h-boron nitride (space group P6$_{3}$/mmc, no. 194), Al-B pair ($\mathrm{Al_{B}}$–$\mathrm{B_{N}}$), at the measured lattice, charge -1, spin 1/2, about Cs symmetry, nucleus: B with 3 B at 1.62 to 1.82 Å and 1 Al at 1.91 Å, part of the defect and with the most spin by HSE06 => ¹¹B nuclear quadrupole coupling eQV_zz/h 2.72 MHz, η$_{Q}$ 0.40, Voronoi spin population of the atom 0.513 electrons, PAW-sphere s spin population of the atom 0.043 electrons, p contribution to the site's PAW-sphere spin magnetisation 0.274 electrons